tetragonal Al4Ni3Fe [P4/mmm, no. 123], -1.2% biaxial strain in the (100) plane
functional: SCAN+rVV10
density of states within about 0.2 eV of the Fermi energy: 0.522 states/eV per atom
strain-induced change in total energy: 1.987 meV atom⁻¹
mean in-plane stress σ_∥ (positive = tensile): -2.487 GPa

tetragonal Hg4Cu3Au [P4/mmm, no. 123]
functional: GGA-PBEsol
incompressibility: 117 GPa

orthorhombic Ga5PAs2Sb2 [Imm2, no. 44], on the lattice of In5PAs2Sb2
functional: r²SCAN
remark: without LO-TO splitting
highest-frequency Γ mode without LO–TO splitting: 255 1/cm

trigonal silver aluminum diselenide (AgAlSe2) [P3m1, no. 156]
functional: HSE
cell length a: 3.720 Å
unit-cell parameter c: 7.144 Å
D_calc: 5.678 g/cm³
⟨d_NN⟩: 2.548 Å
minimum distance from Se to its nearest neighbors: 2.515 Å
distance from Se to its farthest first-shell neighbor: 2.802 Å
lab value: AgAlSe2 (chalcopyrite, I-42d): density = 5.07 g/cm³ (X-ray)

hexagonal Y2CsRbSe4 [P-6m2, no. 187]
functional: PET-OMAD-S (machine-learned potential)
G_Hill: 22.06 GPa
VRH Young's modulus: 55.28 GPa
elastic stiffness coefficient c11: 64.35 GPa
elastic stiffness coefficient c12: 23.08 GPa
elastic stiffness coefficient c13: 22.80 GPa
elastic stiffness coefficient c33: 70.26 GPa

Pb2SSe [I41/amd], at 2 GPa
functional: r²SCAN
remark: without LO-TO splitting
highest-frequency Γ mode without LO–TO splitting: 185 1/cm

RbMgAgTe2 [I-4m2]
functional: r²SCAN
lowest q = 0 optical phonon frequency ν_opt (minus sign if imaginary): 44.49 1/cm
lattice thermal conductivity (κ_xx + κ_yy + κ_zz)/3 at room temperature: 0.646 W m⁻¹ K⁻¹
in-plane (⊥ c) lattice thermal conductivity at room temperature: 0.791 W m⁻¹ K⁻¹
c-axis component of the lattice thermal conductivity tensor at room temperature: 0.356 W m⁻¹ K⁻¹
isotopically pure lattice thermal conductivity κ_pure at room temperature, averaged over x, y and z: 0.654 W m⁻¹ K⁻¹

Ba2LuFeO6 [Fm-3m]
functional: SevenNet-0 (machine-learned potential)
remark: not the ground state; without LO-TO splitting
highest-frequency Γ mode without LO–TO splitting: 525 1/cm